Computed values

At the B2GP-PLYP-D3(BJ)//ωB97X-D3(BJ) level, the Fe(CO)4⁻ + Cl dissociation channel of electron attachment to an isolated FeCl(CO)4 molecule (remark: not checked against measurements; spin-contaminated) shows a thermochemical threshold Eth(0 K) of 1.07 eV. At the ωB97M-V//ωB97X-D3(BJ) level, the gas-phase dissociative electron attachment e⁻ + AlCl3(PMe3) → AlCl2(PMe3) + Cl⁻ (remark: not checked against measurements) shows a thermochemical threshold Eth(0 K) of 1.81 eV.